DFT results

Compound	Case	Theory	Remark	Optical permittivity normal to (111)
polar Hf<sub>0.5</sub>Zr<sub>0.5</sub>O<sub>2</sub> with Pca2_1 symmetry in bulk form	ordered alloy, stress-free	PBEsol on r2SCAN+rVV10 geometries	not checked against measurements	5.31